First-principles data

Within DFT-LDA, elemental tin in Pm-3m, no. 221 (remark: doubtful) is found to have a DOS within ~0.2 eV of E<sub>F</sub> of 0.556 states/eV per atom.
Within r2SCAN meta-GGA, a nanosheet of HfSnSe<sub>2</sub>Te<sub>2</sub> (both in-plane lattice constants changed by -1.5%) is found to have a DOS within ~0.2 eV of E<sub>F</sub> of 0.239 states/eV per atom.
Within rev-vdW-DF2, TiPtS<sub>2</sub>Se<sub>2</sub> in P-3m1, no. 164 (in the unit cell of SnPtS<sub>2</sub>Se<sub>2</sub>) (remark: doubtful) is found to have a DOS within ~0.2 eV of E<sub>F</sub> of 0.192 states/eV per atom.
Within revTPSS, AlCu in P-1, no. 2 is found to have a DOS within ~0.2 eV of E<sub>F</sub> of 0.214 states/eV per atom.